At the r2SCAN+rVV10 level, ZrSnPt2Se8 [P1] (+1% biaxial strain in the (001) plane) shows a longest Zr bond length in the first coordination shell of 2.801 angstrom and a strain perpendicular to the (001) plane of -0.434 %.